Computed values

Crystal & System & Functional & Remark & Initial-state Zn 1s binding-energy shift (relative to its element's mean in the defect-free film) [eV] & Initial-state Zn 1s binding-energy shift (relative to the same atom without the defect) [eV] \\
\hline
non-crystalline Ga-Zn oxide of metal composition Ga:Zn = 1:2 & Zn atom (bonded to 4 O; 3.65 Å from the defect) at interstitial H (charge -1; as a hydroxyl; nearest metals Zn at 2.4 Å, Zn at 2.4 Å, Zn at 2.7 Å, Zn at 2.9 Å and Ga at 3.3 Å) & DFT (r2SCAN) & not checked against measurements; a learned potential made the glass; metals trap two of the electrons, and in HSE06 such forms are almost never as stable as charge +1; includes a lasting rearrangement of the glass; without the cell's charged background, about 0.2 eV higher per unit of positive charge; with the core hole its sign may differ & -0.10 & 0.12 \\
amorphous In-Ga-Zn oxide (In:Ga:Zn = 1:1:2) & Zn atom (bonded to 4 O; 2.92 Å from the defect) at two interstitial H from a split H2 (charge 0; as one H on metal and a hydroxyl; the metals nearest to either H are Zn at 1.6 Å, Zn at 2.5 Å, In at 2.6 Å, In at 2.6 Å and In at 2.8 Å) & DFT (r2SCAN) & not checked against measurements; a learned potential made the glass; with the core hole its sign may differ & -0.01 & -0.04 \\
amorphous In-Zn oxide (In:Zn = 1:5) & Zn atom (bonded to 5 O; 3.66 Å from the defect) at an O vacancy (charge 0; the missing O was bonded to 1 In and 3 Zn; nearest metals In at 2.1 Å, Zn at 2.2 Å, Zn at 2.5 Å, Zn at 2.7 Å and Zn at 3.1 Å) & DFT (r2SCAN) & not checked against measurements; a learned potential made the glass; it may ionize in a larger cell; with the core hole its sign may differ & -0.27 & 0.10 \\
non-crystalline In-Zn oxide of metal composition In:Zn = 1:3 & Zn atom (bonded to 4 O; 3.89 Å from the defect) at interstitial H (charge -1; as H on metal; nearest metals Zn at 1.6 Å, Zn at 1.7 Å, In at 3.0 Å, Zn at 3.0 Å and In at 3.1 Å) & DFT (r2SCAN) & not checked against measurements; a learned potential made the glass; the structure isn't a minimum in HSE06; usually not the lowest form at this charge; without the cell's charged background, about 0.2 eV higher per unit of positive charge; with the core hole its sign may differ & -0.23 & -0.13 \\
non-crystalline In-Zn oxide of metal composition In:Zn = 1:2 & Zn atom (with a share of the trapped electrons; neighbours O at 1.98, 2.02 and 2.06 Å; nearest metal In at 2.71 Å; 1.79 Å from the defect) at an O vacancy with one H 3.9 Å away (charge -1; as H on metal; the missing O was bonded to 1 In and 3 Zn; the metals nearest to the vacant site are In at 1.7 Å, Zn at 1.8 Å, In at 2.4 Å, In at 2.5 Å and Zn at 3.2 Å) & DFT (r2SCAN) & not checked against measurements; a learned potential made the glass; it may ionize in a larger cell; metals trap two of the electrons, and in HSE06 such forms are almost never as stable as charge +1; includes a lasting rearrangement of the glass; without the cell's charged background, about 0.2 eV higher per unit of positive charge; with the core hole its sign may differ & 0.87 & 0.63 \\
a-InGaZnO₄ & Zn atom (bonded to 3 O; 3.16 Å from the defect) at an O vacancy with one H 3.5 Å away (charge -1; as H on metal; the missing O was bonded to 3 In and 1 Zn; the metals nearest to the vacant site are Zn at 1.5 Å, Zn at 1.7 Å, Zn at 1.8 Å, Zn at 2.4 Å and Zn at 3.2 Å) & DFT (r2SCAN) & not checked against measurements; a learned potential made the glass; metals trap two of the electrons, and in HSE06 such forms are almost never as stable as charge +1; includes a lasting rearrangement of the glass; without the cell's charged background, about 0.2 eV higher per unit of positive charge; with the core hole its sign may differ & 0.98 & 0.08 \\
amorphous 5:1:3 indium-gallium-zinc oxide & Zn atom (bonded to 4 O; 3.91 Å from the defect) at an O vacancy (charge +2; the missing O was bonded to 1 In and 3 Zn; nearest metals Zn at 2.2 Å, In at 2.2 Å, Zn at 2.3 Å, Zn at 2.3 Å and In at 2.8 Å) & DFT (r2SCAN) & not checked against measurements; a learned potential made the glass; without the cell's charged background, about 0.2 eV higher per unit of positive charge; with the core hole its sign may differ & 0.38 & 0.35 \\
amorphous 1:3:6 indium-gallium-zinc oxide & Zn atom (bonded to 4 O; 3.30 Å from the defect) at an O vacancy (charge +2; the missing O was bonded to 1 Ga and 3 Zn; nearest metals Zn at 1.7 Å, Ga at 2.3 Å, Ga at 2.6 Å, Zn at 2.8 Å and Zn at 2.8 Å) & DFT (r2SCAN) & not checked against measurements; a learned potential made the glass; includes a lasting rearrangement of the glass; without the cell's charged background, about 0.2 eV higher per unit of positive charge; with the core hole its sign may differ & -0.10 & 0.16 \\
amorphous 3:1:1 indium-gallium-zinc oxide & Zn atom (bonded to 3 O and 1 H; to 4 O without the defect; 1.81 Å from the defect) at an O vacancy holding one H (charge -1; as H on metal; the missing O was bonded to 2 In and 2 Zn; nearest metals Zn at 1.8 Å, Zn at 1.9 Å, In at 2.1 Å, In at 2.6 Å and Zn at 3.7 Å) & DFT (r2SCAN) & not checked against measurements; a learned potential made the glass; it may ionize in a larger cell; metals trap two of the electrons, and in HSE06 such forms are almost never as stable as charge +1; without the cell's charged background, about 0.2 eV higher per unit of positive charge; with the core hole its sign may differ & 0.83 & 0.97 \\
amorphous Ga-Zn oxide (Ga:Zn = 1:5) & Zn atom (bonded to 4 O; 3.36 Å from the defect) at an O vacancy (charge 0; the missing O was bonded to 1 Ga and 3 Zn; nearest metals Zn at 1.5 Å, Zn at 1.6 Å, Zn at 1.6 Å, Ga at 2.6 Å and Zn at 3.2 Å) & DFT (r2SCAN) & not checked against measurements; a learned potential made the glass; with the core hole its sign may differ & -0.20 & -0.18 \\
amorphous 5:1:6 indium-gallium-zinc oxide & Zn atom (bonded to 5 O; 3.78 Å from the defect) at an O vacancy (charge 0; the missing O was bonded to 3 In; nearest metals In at 1.5 Å, In at 2.2 Å, In at 2.6 Å, In at 3.5 Å and Zn at 3.5 Å) & DFT (r2SCAN) & not checked against measurements; a learned potential made the glass; includes a lasting rearrangement of the glass; with the core hole its sign may differ & 0.07 & -0.02 \\
amorphous 2:1:3 indium-gallium-zinc oxide & Zn atom (bonded to 3 O; 3.43 Å from the defect) at an O vacancy holding one H (charge +1; as H on metal; the missing O was bonded to 1 Ga and 2 Zn; nearest metals Ga at 1.8 Å, Zn at 1.9 Å, Zn at 2.1 Å, Zn at 2.9 Å and Ga at 3.3 Å) & DFT (r2SCAN) & not checked against measurements; a learned potential made the glass; without the cell's charged background, about 0.2 eV higher per unit of positive charge; with the core hole its sign may differ & 0.57 & 0.05 \\
non-crystalline In-Zn oxide of metal composition In:Zn = 2:1 & Zn atom (bonded to 4 O; 2.84 Å from the defect) at an O vacancy holding two H (charge +2; as one H on metal and a hydroxyl; the missing O was bonded to 4 In; nearest metals In at 1.9 Å, In at 2.4 Å, In at 2.5 Å, In at 2.9 Å and Zn at 3.5 Å) & DFT (r2SCAN) & not checked against measurements; a learned potential made the glass; without the cell's charged background, about 0.2 eV higher per unit of positive charge; with the core hole its sign may differ & 0.11 & 0.10 \\